Simulation summary

Q: What does r²SCAN give for InAlS2 (space group Cm)?
A: The m_e* is 0.26 m_e.

Q: What does vdW-DF2 give for orthorhombic BaRu2Ga5 (space group No. 71)?
A: The DOS within ~0.2 eV of E_F is 0.569 states/eV per atom.